C15 NbCr2 (space group Fd-3m, #227); LDA; wavenumber of the lowest-lying optical phonon at the Brillouin zone centre (negative if imaginary): 197.1 1/cm
wurtz-stannite Ag2ZnSiS4, +2% biaxial strain in the (001) plane; r2SCAN; wavenumber of the lowest-lying optical phonon at the Brillouin zone centre (negative if imaginary): 34.39 1/cm; one-third of the trace of the high-frequency dielectric tensor: 5.747; directionally averaged long-wavelength refractive index: 2.397
HfPd5 (space group Cmmm, #65); HSE06; wavenumber of the lowest-lying optical phonon at the Brillouin zone centre (negative if imaginary): 105.0 1/cm
Mn3PdC (space group Pm-3m, #221); HSE06 (remark: not the ground state); wavenumber of the lowest-lying optical phonon at the Brillouin zone centre (negative if imaginary): 118.6 1/cm